Simulation summary

Task: estimate the BLYP result for substitutional Ni on the Fe site in FeN2 in Pnnm (1 in 8).
Answer: density of states within about 0.4 eV of the Fermi level 0.719 states/eV per atom

Q: What does r2SCAN+SOC give for Ba2AgZn4Ge3 in P-4m2?
A: The density of states within about 0.4 eV of the Fermi level is 0.321 states/eV per atom.

Q: What does rVV10 give for a freestanding sheet of Zr2HfSe2Te4 in Cm (1 layer)?
A: The cleavage energy is 0.40 J/m2.

Task: estimate the HSE06 result for a neutral Al-on-Ni antisite (site 2 of 3) in Rh2Ni5Al7 in P2/m (28-atom cell, from the pure elements) (remark: doubtful: it includes the strain energy of another functional's geometry).
Answer: formation energy 1.61 eV